Simulation summary

| Crystal | Symmetry | Case | Method | Remark | Result |
|---|---|---|---|---|---|
| short-circuited thin-film capacitor of (001)-oriented P4mm PbTiO₃ contacted by the SrO planes of two SrRuO₃(001) electrodes | - | 17 cation planes thick, ending in TiO2, cubic perovskite SrRuO3 strained to fit the film, abrupt single-domain model, with Sn in place of all the outermost cations at its top interface, polarized away from the top interface | r2SCAN+rVV10 | not checked against measurements | out-of-plane strain ε33 at the film's midplane (reference: bulk at the same in-plane lattice) -3.4 %; mean bulk cation–anion polar displacement along the out-of-plane direction 0.41 Å |
| H-passivated Si(111) surface with one H bonded to each top-layer Si | - | band of the Si-H stretch of SiH bonded to three Si (the higher in wavenumber of 2 such; 2 modes per cell) at the reacting site after the step Si-H* + Hf(NEtMe)4 → Si-Hf(NEtMe)3* + HNEtMe, A_cell = 1.2 nm² | rev-vdW-DF2 | not checked against measurements; the product may have lower forms | absolute IR intensity A per cell (E-field perpendicular to the surface) 18 km/mol |
| gas-phase ligand exchange Ru(C2H5)Cp(CO)2 + SiH2Cl2 → RuHCp(CO)2 + SiHCl2CH2CH3 | - | - | ωB97X-D3(BJ) | - | Ru-H distance (new bond, first product) 1.58 Å; Mayer bond order between the newly bonded Ru and H atoms in the first product 0.82; Hirshfeld stockholder charge on the first product's ruthenium atom 0.26 e; distance between the newly bonded Si and C atoms in the second product 1.85 Å; Mayer bond order (MBO) of the newly formed Si–C bond in the second product 1.10; q(Si) (Hirshfeld, second product) 0.36 e |
| aqueous [Cr(NH3)4(OH)(H2O)]²⁺ | - | octahedral, quartet | ωB97M-V/SMD//B3LYP-D4 with 12 explicit outer waters | - | total intrinsic atomic orbital (IAO) charge on the outer waters 0.21 e |
| silicon carbide (SiC) | P6₃mc | polytype 4H, shear plane (0001), shear direction [21̄1̄0], other σij = 0 | r2SCAN | not checked against measurements | engineering shear strain at peak shear stress 31.5 % |
| clean Si-Co-Si trilayer-terminated CoSi₂(111) | - | C atom (bonded to 3 F and C; 2.9 Å above the adsorbate-free surface's top heavy atom) of intact adsorbed hexafluoroacetylacetone (enol), adsorbed at a surface density of 0.91 × 10¹⁴ per cm² | RPBE ΔSCF on r2SCAN+rVV10 geometries | its lab check passed, but had no case like this | C 1s core-level binding energy relative to EF (calibrated against one experimental peak) 291.00 eV |
| wet-etch step in which aqueous F⁻ breaks the Ga-O bond of the Ga₂O₃ cluster model GaF₂(H₂O)-OGa(OH)₂(H₂O) | - | 1 M etchant, 3 more waters treated explicitly, bond from the metal to the incoming group forms first | r2SCAN-D4/SMD//B3LYP-D4 | this method missed its lab check; the change with temperature is unreliable; the metal has fewer neighbors than in many solids, so may react far more easily than its film; the metal may hold too few waters; ωB97M-V's barriers on metals are below measured ones; forms with a further bridge, which can be much lower, were left out | log10 of the pseudo-first-order Eyring rate constant per bond in s⁻¹ at 80 °C and 1 mol/L etchant 8.0 |
| a-InGaZnO₄ | - | Zn atom (bonded to 3 O; to 4 O without the defect; 1.61 Å from the defect) at an O vacancy (charge 0; the missing O was bonded to 1 In and 3 Zn; nearest metals Zn at 1.6 Å, Zn at 1.8 Å, In at 1.9 Å, Zn at 2.5 Å and Ga at 3.3 Å) | r2SCAN | such values missed their lab check; a learned potential made the glass | ⁶⁷Zn quadrupole coupling constant (C_Q) 26.9 MHz; quadrupolar asymmetry 0.67 |
| Cu (111), bare | - | inhibitor layer of thiophene (bound by thiophene → C4H3S* + ½ H2), slab cell with a surface area of 1.48 nm² | optB88-vdW//r2SCAN+rVV10 | r2SCAN+rVV10 missed its lab check on layers' densities and losses; the full layer is unfavourable at 200 °C and 100 Pa | full-layer coverage, until sites run out or further molecules gain over 0.5 eV less than the first 4.7 molecules per nm² |
| amorphous In-Ga-Zn oxide (In:Ga:Zn = 1:3:6) | - | O atom (of a hydroxyl; neighbours Zn at 1.94 Å (which has 4 O), Zn at 2.03 Å (5 O), Zn at 2.07 Å (4 O); H at 1.020 Å; 1.02 Å from the defect) at interstitial H (charge +1; as a hydroxyl; nearest metals Zn at 2.2 Å, Zn at 2.4 Å, Zn at 2.4 Å, Ga at 2.6 Å and Zn at 2.8 Å) | r2SCAN | such values missed their lab check; a learned potential made the glass; includes a lasting rearrangement of the glass | ¹⁷O QCC (C_Q) -2.62 MHz; quadrupolar asymmetry 0.44 |
| the gas-phase reaction B(tBu)3 → B(tBu)2 + tBu | - | - | a collision-limit estimate on ωB97M-V//PBE0-D3(BJ) | not checked against measurements | log10(k∞,max/s⁻¹) at 200 °C -12.9; log10(k∞,max/s⁻¹) at 300 °C -6.8; log10(k∞,max/s⁻¹) at 400 °C -2.6 |
| NaCl-type scandium phosphide | - | relaxed using the r2SCAN functional | HSE06 | - | areal ballistic conductance for transport normal to the (001) plane 0.119 ×10¹⁵ S/m²; areal ballistic conductance for transport normal to the (110) plane 0.122 ×10¹⁵ S/m²; areal ballistic conductance for transport normal to the (111) plane 0.124 ×10¹⁵ S/m² |